DFT results

We ran r2SCAN+U on MoFeCa2O6 (C2/m) and found that its electron effective mass is 1.70 m_e. We ran DFT-r2SCAN on Co4YSi (P-6m2) and found that its interband ε2 (3 eV) is 10 and its interband ε2 (5 eV) is 7.8. When Rh2CrV (P4/mmm) is calculated with DFT-r2SCAN, the field gradient Vzz (V) is -0.98 ×10²¹ V/m², the field gradient's asymmetry (V) is 0.00, the quadrupole coupling size (V) is 1.23 MHz, the highest NQR line (V) is 0.264 MHz, the field gradient Vzz (Cr) is -1.70 ×10²¹ V/m² and the field gradient's asymmetry (Cr) is 0.00. We ran DFT-r2SCAN on IrCaSi (Pnma) and found that its nearest neighbours (Ir–Si) is 2.43 Å and its nearest neighbours (Ca–Si) is 2.95 Å. When K2NaAsO4 (P21/m) is calculated with DFT-r2SCAN, the electron effective mass is 0.48 m_e. When Hf7B6C3 (Cmmm) is calculated with DFT-r2SCAN, the states at the Fermi level is 0.19 per eV per atom. When NpPd2K2S4 (C2/m) is calculated with DFT-HSE06, the calculated band gap is 0.0 eV. We ran DFT-r2SCAN on Ta5Nb (Cmmm) and found that its resistivity times mean free path along worst axis is 5.85 ×10⁻¹⁶ Ω m². When Cu3RuCa2Ge4 (P-4m2) is calculated with DFT-r2SCAN (remark: metallic, and in good metals electrons carry most of the heat), the transverse sound speed is 2.33 km/s, the mean sound speed is 2.62 km/s, the Debye temperature is 301 K and the minimum lattice thermal conductivity is 0.78 W/(m K). We ran r2SCAN+rVV10 on RbInGa2Cl8 (P-3) and found that its distance to the next valence band is 1.23 eV. When Pt5RuHf2 (Pbam) is calculated with DFT-r2SCAN, the unscreened plasma energy of free electrons is 3.50 eV, the least unscreened plasma energy over polarisations is 3.36 eV, the lowest plasmon is 13.52 eV, the sunlight absorbed by an opaque piece is 46 %, the daylight through a 10 nm film is 18 % and the width of hyperbolic range is 0.00 eV. When Ir4CaB4 (P42/nmc) is calculated with DFT-r2SCAN, the interband ε2 (0.5 eV) is 35, the interband ε2 (0.75 eV) is 29, the interband ε2 (1 eV) is 21, the interband ε2 (1.25 eV) is 19, the interband ε2 (1.5 eV) is 24 and the interband ε2 (2 eV) is 23. When Sc5Si2S2 (Cmce) is calculated with DFT-r2SCAN, the states at the Fermi level is 0.66 per eV per atom. When V2Tl3KCl9 (C2/m) is calculated with r2SCAN+U+rVV10, the calculated least direct gap is 0.19 eV and the calculated band gap with spin-orbit coupling is 0.16 eV. We ran DFT-r2SCAN on NiNbY (Pmmn) and found that its field gradient Vzz (Y) is 8.61 ×10²¹ V/m², its field gradient's asymmetry (Y) is 0.00, its field gradient Vzz (Nb) is 5.36 ×10²¹ V/m², its field gradient's asymmetry (Nb) is 0.09, its quadrupole coupling size (Nb) is 41.5 MHz and its highest NQR line (Nb) is 6.91 MHz. When CrBiCl6 (C2) is calculated with r2SCAN+U+rVV10 shifted to the HSE06 gap, the onset of direct absorption at 1 per μm is 4.06 eV, the calculated onset above band gap is 0.60 eV, the onset of direct absorption at 10 per μm is 4.29 eV, the direct absorption at 589 nm is 0.00 per μm and the efficiency of an ideal solar cell 0.5 μm thick by direct absorption is 0.4 %. When Ga3Pd (Cmcm) is calculated with DFT-r2SCAN, the shear modulus is 31.7 GPa, the Young's modulus is 86.0 GPa, the Poisson ratio is 0.36, the density is 7.88 g/cm³, the hydrostatic bulk modulus is 97.7 GPa and the universal anisotropy index is 3.0. When YAgRbCl6 (C2) is calculated with r2SCAN+rVV10 shifted to the HSE06 gap, the refractive index at 589 nm (at 35° from a) is 1.57, the refractive index at 589 nm (at 39° from c) is 1.96 and the refractive index at 589 nm (along b) is 2.05. When the 119Sn Mössbauer effect in SnNa2Se3 (P21/c) is calculated with r2SCAN+rVV10, the isomer shift against CaSnO3 or SnO2 (Sn) is 1.55 mm/s, the quadrupole splitting (Sn) is -1.09 mm/s, the field gradient Vzz (Sn) is 11.7 ×10²¹ V/m² and the field gradient's asymmetry (Sn) is 0.88. When Al5Ag3Ca2 (P-4m2) is calculated with DFT-r2SCAN, the absorption of a small sphere in water (400 to 700 nm) is 14 μm²/μm³ and the absorption of a small sphere in water (700 to 1350 nm) is 6.2 μm²/μm³. When IrMg2Ge2 (C2/m) is calculated with DFT-r2SCAN, the elastic constant (C46) is 7.1 GPa. When Ca2ZnGe2O7 (P-421m) is calculated with DFT-r2SCAN, the hole mass (in the ab plane) is 2.6 m_e and the hole mass (along c) is 7.1 m_e. We ran DFT-r2SCAN on SnNb2C MAX phase and found that its field gradient Vzz (Nb) is 2.01 ×10²¹ V/m², its field gradient's asymmetry (Nb) is 0.00, its quadrupole coupling size (Nb) is 15.5 MHz, its highest NQR line (Nb) is 2.59 MHz, its field gradient Vzz (Sn) is -25.7 ×10²¹ V/m² and its field gradient's asymmetry (Sn) is 0.00. When Sn2Ir2La7 (Imm2) is calculated with DFT-r2SCAN, the magnetic moment is 0.2 μB/atom. When Ni2Mo (Cmcm) is calculated with DFT-r2SCAN, the volume is 12 Å³/atom. We ran DFT-r2SCAN on Ga4Ir3RhY2 (P-4m2) and found that its colour CIELAB (L*) is 79, its colour CIELAB (a*) is 2, its colour CIELAB (b*) is -1 and its colour CIELAB (C*) is 2. When Ti2PtAl (Immm) is calculated with DFT-r2SCAN, the resistivity times mean free path along worst axis is 21.4 ×10⁻¹⁶ Ω m². When BiHf4AsP2 (P-6m2) is calculated with DFT-r2SCAN, the electrons per atom (filled shells, Hf 5d) is 3.2, the band centre from the Fermi level (filled shells, Hf 5d) is -3.21 eV, the electrons per atom (filled shells, Bi 6s) is 1.6, the band centre from the Fermi level (filled shells, Bi 6s) is -11.47 eV, the electrons per atom (filled shells, Bi 6p) is 3.6 and the band centre from the Fermi level (filled shells, Bi 6p) is -3.09 eV. When HfTi2B4 (Immm) is calculated with DFT-r2SCAN, the shear modulus is 222 GPa, the Young's modulus is 504 GPa, the Poisson ratio is 0.14, the density is 7.30 g/cm³, the hydrostatic bulk modulus is 230 GPa and the universal anisotropy index is 0.10. We ran DFT-r2SCAN on W3Ta4 (I4/mmm) and found that its states at the Fermi level is 0.82 per eV per atom. We ran r2SCAN+rVV10 on Bi5YLa3 (P63/mcm) and found that its states at the Fermi level is 0.37 per eV per atom. When ordered MgZr1.5Ti0.5C (P3m1) is calculated with DFT-r2SCAN, the mean Bader basin volume (Mg) is 16.5 Å³, the mean Bader basin volume (Zr) is 20.1 Å³, the mean Bader basin volume (Ti) is 17.9 Å³ and the mean Bader basin volume (C) is 17.2 Å³.